Calculated properties

Compound  System  Theory  Remark  Result
diamond cubic Si  Zn_{Si}–F_{i} pair, charge 0, Cs symmetry, local vibrational mode: the only one, mainly a stretch of Si-F  PBEsol at r2SCAN's lattice  -  harmonic mode frequency ω (64-site supercell, Brillouin zone sampled at one point) 705 cm⁻¹
β-Si3N4(0001) with 6.0 NH2 and 6.0 NH per nm²  band of the symmetric N-H stretch of NH2 bonded to Si (one mode per cell) at the reacting site before the step N-MoF5* + N2H4 → N-MoF4(NHNH2)* + HF (earlier: MoF6 binds at N-H and loses F as HF; one surface proton had also moved), 1.5 nm² cell  r2SCAN+rVV10  such values missed their lab check in r2SCAN+rVV10  band position (harmonic approximation) 3504 cm⁻¹; fundamental frequency in the Morse oscillator model 3347 cm⁻¹; harmonic vibrational frequency upon H-to-D isotopic substitution 2534 cm⁻¹
amorphous SiO2 with 4.1 OH/nm²  band of the antisymmetric deformation of CH3 bonded to N (mixed with the antisymmetric deformation of CH3 bonded to C; 5 modes per cell) at the reacting site before the step O-H* + O-Hf(NEtMe)3* → (O)2Hf(NEtMe)2* + HNEtMe (earlier: Hf(NEtMe)4 binds at O-H and loses NEtMe as HNEtMe), cell covering 1.5 square nanometres  r2SCAN+rVV10  such values missed their lab check in r2SCAN+rVV10; one small patch, and a learned potential made the glass  intensity-weighted band center in the harmonic approximation 1495 cm⁻¹; harmonic vibrational frequency upon H-to-D isotopic substitution 1069 cm⁻¹